Calculated properties

Task: estimate the GGA-PBEsol result for TaHfMo4 [P-3m1].
Answer: resistivity ρ at 300 K 9 micro-ohm cm

Task: estimate the r2SCAN meta-GGA result for ordered ZnZr0.5Ti0.5 [#99].
Answer: resistivity ρ at 300 K 54 micro-ohm cm

Task: estimate the r2SCAN meta-GGA result for Ta2WB2 [#127].
Answer: resistivity ρ at 300 K 20 micro-ohm cm

Q: What does GGA-PBEsol give for ScGe (scandium monogermanide) [#63]?
A: The resistivity ρ at 300 K is 20 micro-ohm cm.

Task: estimate the r2SCAN meta-GGA result for Y3C2 [P-3m1] (remark: doubtful).
Answer: resistivity ρ at 300 K 40 micro-ohm cm

Q: What does GGA-PBEsol give for ScHfP2 [#166]?
A: The resistivity ρ at 300 K is 16 micro-ohm cm.

Task: estimate the GGA-PBEsol result for HfZr2AlC4 [#47].
Answer: resistivity ρ at 300 K 27 micro-ohm cm

Q: What does r2SCAN meta-GGA give for Nb2VMo [#225]?
A: The resistivity ρ at 300 K is 13 micro-ohm cm.

Task: estimate the GGA-PBEsol result for Ru4Zn2SnGe [#123].
Answer: resistivity ρ at 300 K 18 micro-ohm cm

Task: estimate the r2SCAN meta-GGA result for PtPd6Au [#225].
Answer: resistivity ρ at 300 K 11 micro-ohm cm

Q: What does r2SCAN meta-GGA give for HfNi2Si2 [I4/mmm]?
A: The resistivity ρ at 300 K is 12 micro-ohm cm.

Task: estimate the GGA-PBEsol result for BaAuZnGe2 [#107].
Answer: resistivity ρ at 300 K 24 micro-ohm cm